First-principles data

Calculations on the reaction Si-H* + Cu(acac)2 → Si-Cu(acac)* + Hacac (ligand exchange on a hydrogen-ended surface) on H-passivated Si(100)-(2×1), each dimer atom bonded to one H (1.18 nm² supercell) with transition-state theory on HSE06-D3(BJ)//r2SCAN+rVV10 with a ωB97M-V cluster correction (remark: not checked against measurements; crowded by its periodic images) yield a log10 of the rate constant in s⁻¹ from the adsorbed state at 100 °C of -8.0, a log10 of the rate constant in s⁻¹ from the adsorbed state at 200 °C of -3.6, a log10 of the rate constant in s⁻¹ from the adsorbed state at 300 °C of -0.7 and a log10 of the rate constant in s⁻¹ from the adsorbed state at 400 °C of 1.3.
Calculations on an interstitial carbon atom (Cᵢ) in alpha-Al₂O₃ [R3̄c, No. 167] (global-minimum configuration found for each charge state) with HSE (remark: a doubtful state; not checked against measurements) yield a variation in defect formation energy with Fermi level at the top of the valence band, charge state -2, isotropic volume change of -1.5% of 365 meV, a variation in defect formation energy with Fermi level at the top of the valence band, charge state -2, isotropic volume change of +1.5% of -366 meV, a change in defect formation energy at -2% biaxial strain in the (001) plane for charge state -2, with the Fermi level at the VBM of 833 meV, a change in defect formation energy at +2% biaxial strain in the (001) plane for charge state -2, with the Fermi level at the VBM of -1295 meV, a change in defect formation energy at -1% strain under uniaxial stress along [100] for charge state -2, most favorable orientation, Fermi level at the VBM of 126 meV and a change in defect formation energy at +1% strain under uniaxial stress along [100] for charge state -2, most favorable orientation, Fermi level at the VBM of -256 meV.
Calculations on the gas-phase reaction Hf(OMe)4(NH3) → Hf(OMe)4 + NH3 with ωB97M-V//PBE0-D3(BJ) (remark: not checked against measurements) yield a ΔG_r at 500 K and 1 bar of -5 kJ mol⁻¹ and a ΔG_r at 700 K and 1 bar of -30 kJ mol⁻¹.
Calculations on an O atom (bonded to 3 Ga; to 4 Ga without the defect; 2.21 Å from the defect) at an O vacancy holding one H (charge +1; as H on metal; the missing O was bonded to 3 Ga; nearest metals Ga at 1.9 Å, Ga at 2.2 Å, Ga at 2.5 Å, Ga at 3.4 Å and Ga at 3.4 Å) in amorphous In-Ga mixed oxide with a molar In-to-Ga ratio of 1:5 with r²SCAN (remark: such values missed their lab check; a learned potential made the glass; includes a lasting rearrangement of the glass) yield a nuclear quadrupole coupling constant C_Q of ¹⁷O of 5.35 MHz and an electric field gradient asymmetry parameter of 0.37.
With r²SCAN, we obtain for an O atom (bonded to 1 Ga and 2 Zn; 3.17 Å from the defect) at an O vacancy with one H 2.1 Å away (charge -1; as H on metal; the missing O was bonded to 3 Ga; the metals nearest to the vacant site are Ga at 1.5 Å, Ga at 1.6 Å, Ga at 2.1 Å, Ga at 3.2 Å and Zn at 3.3 Å) in amorphous Ga-Zn oxide (Ga:Zn = 5:1) (remark: such values missed their lab check; a learned potential made the glass; metals trap two of the electrons) a nuclear quadrupole coupling constant C_Q of ¹⁷O of 5.10 MHz and an electric field gradient asymmetry parameter of 0.75.
With B3LYP-D4/C-PCM, we obtain for HF-induced splitting of GeH₃-SiH₃ (SiGe model cluster) at its Ge–Si bond with H₃O⁺ as co-reactant under aqueous conditions (direct mechanism with no adduct intermediate, 3 additional explicit waters, preformed etchant complex at 1 mol/L) (remark: this method missed its lab check; ωB97M-V's barriers for Ge and SiGe are far above those from measured etch rates) a Gibbs energy change at 25 °C on going from the structure at the foot of the ωB97M-V barrier to the one at its top of 195.6 kJ mol⁻¹.
Calculations on Br + Al(CH₃)₃ → HBr + Al(CH₂)(CH₃)₂ (abstraction, gas phase) with collision-limit rate theory on CCSD(T)//ωB97X-D3(BJ) (remark: this method's rates of abstraction were about tenfold off measurements; no saddle was found, and the real rate may be far lower; the pair may be trapped as a complex) yield a log10 of an upper bound on the high-pressure-limit rate coefficient in cm³ molecule⁻¹ s⁻¹ at 100 °C of -13.7, a log10 of an upper bound on the high-pressure-limit rate coefficient in cm³ molecule⁻¹ s⁻¹ at 200 °C of -12.3, a log10 of an upper bound on the high-pressure-limit rate coefficient in cm³ molecule⁻¹ s⁻¹ at 300 °C of -11.4 and a log10 of an upper bound on the high-pressure-limit rate coefficient in cm³ molecule⁻¹ s⁻¹ at 400 °C of -10.7.
With r2SCAN on HSE06 geometries, we obtain for Ba on Hf's site next to interstitial F in monoclinic HfO2 [P21/c] (charge 0, spin 1/2, about C1 symmetry, nucleus: Hf with 7 O at 2.05 to 2.26 Å, 2.23 Å from the atom with the most spin) (remark: a lower, rearranged state exists; the isotropic part lacks core polarization) a ¹⁷⁷Hf Fermi contact hyperfine interaction of -12.5 MHz and a ¹⁷⁷Hf anisotropic hyperfine parameter b (A∥ = a + 2b) of -0.44 MHz.
Calculations on B bound to the Si vacancy in Ti₅Si₃ [P6₃/mcm, No. 193] (nearest neighbors of B: 9 Ti) with r²SCAN (remark: rough, from a coarse k-mesh) yield a V_rel of -7.2 Å³.
With HISS, we obtain for a Si dangling bond (backed by two Si and one O) with added NH2 near the interface of La-doped HfO2/SiO2 on Si(001) (bottom interface Si(001)/SiO₂, no. 4, 0.4 Å on the Si side) (remark: one site in one model; the site was built around H, so may be tight; a lower structure may be missing; its depth differs with its charge; not checked against measurements) a passivation reaction energy (negative if exothermic) exchanging atoms with N₂ molecules and H₂ molecules at a Fermi level at mid-gap of Si of -3.11 eV and a NH₃ passivation energy E_pass with 1/2 H₂ evolved (E_F = E_v + E_g/2 of Si, exothermic if negative) of -1.88 eV.
Calculations on Zr-site Re in amorphous Ru₅₀Zr₅₀ (arithmetic mean over sites) with r²SCAN (remark: this method missed its lab check; a learned potential made the glass; only 1 site gave a value; sites were chosen for an easy hop of the host's atom) yield a difference in vacancy-mediated diffusion activation energy from Zr self-diffusion, taken as barrier difference less vacancy binding energy of 0.54 eV.
Calculations on an O vacancy near the interface of SiO2 on the polar faces of 4H-SiC (0.4 Å into the amorphous SiO2 from interface 2, the C face, (000-1), of 4H-SiC against SiO2, total charge 0, reaction: Si-C + H2O → Si-OH + H-C) with r2SCAN+rVV10 (remark: one path at one site in one model; the top is that of the reactants' approach, before the bond breaks; not checked against measurements) yield a saddle-point energy relative to the neutral site and H₂O at infinite separation of 0.96 eV.
With HSE, we obtain for a single vacancy paired with substitutional aluminum (VC–AlC) in cubic diamond (C) (charge -2, spin 1/2, about C2h symmetry, nucleus: C with 4 C at 1.52 to 1.56 Å, 1.52 Å from the atom with the most spin, mean of 4 alike) an isotropic HFCC for ¹³C of -6.02 MHz, a dipolar part of the ¹³C hyperfine interaction, (A∥ − A_iso)/2 of 1.62 MHz, a net unpaired spin inside the atomic Voronoi polyhedron of 0.006 electrons, a s-orbital spin population in the atom's PAW sphere of -0.001 electrons and an atomic p spin population ρ_p (PAW sphere) of 0.003 electrons.
With harmonic transition-state theory on r2SCAN+rVV10//rev-vdW-DF2, we obtain for CHC(C)O* → CCO* + CH* on Ir(100) (remark: the same calculation in rev-vdW-DF2 missed its lab check on barriers) a log10 k_f(200 °C) in s⁻¹ of 5.5, a log10 k_f(300 °C) in s⁻¹ of 7.0, a log10 k_f(400 °C) in s⁻¹ of 8.0 and a lg(k_rev/s⁻¹) at 300 °C, site-normalised, unit coverages of -4.6.
Calculations on an ordered monolayer of the carboxylic acid C9H18O2 (R-COOH → RCOO* + H*, R = octyl, H* on a surface anion) on bare AlN(10-10) with BEEF-vdW on rev-vdW-DF2 geometries (remark: not checked against measurements; a small difference, which magnifies errors) yield a differential reaction energy per molecule from 2.59 to 3.24 molecules/nm² (negative = favorable) of -5.0 eV and a differential reaction energy per molecule from 3.24 to 4.32 molecules/nm² (negative = favorable) of -2.8 eV.
With PBEsol ΔSCF on r2SCAN+rVV10 geometries, we obtain for an S atom (bonded to H and C, and to Zn of the surface) of intact adsorbed EtSH on bare zinc-blende ZnS(110) (adsorbed at a surface density of 0.82 × 10¹⁴ per cm²) (remark: not checked against measurements) a binding-energy shift ΔE_b of the S 2p3/2 photoelectron peak from that of S bound to H and C in gas-phase EtSH of -0.12 eV.